Simulation summary

titanium niobium oxide TiNbO4 (space group Pnc2), (010) surface plane, film thickness 4.7 Å by DFT (PBE) -> density of states within about 0.2 eV of the Fermi energy 0.540 states/eV per atom, largest atomic spin magnetic moment 0.000 Bohr magnetons
PtAsBr (space group P3m1), 2D slab, 3-layer slab by PBE+D3(BJ) -> average nearest-neighbor distance ⟨dNN⟩ 2.550 Å, vertical distance between the top and bottom atoms 14.96 Å, average layer-to-layer distance 5.952 Å
Ti2CN (space group R-3m), (11-20) surface plane, film thickness 4.5 Å by DFT-LDA (remark: doubtful: the k-mesh, or the interpolation on it, may be too coarse) -> density of states within about 0.2 eV of the Fermi energy 0.457 states/eV per atom
calcium palladium silicide CaPd2Si2 (space group I4/mmm), (100) surface plane, film thickness 8.3 Å by DFT-LDA (remark: doubtful) -> density of states within about 0.2 eV of the Fermi energy 0.593 states/eV per atom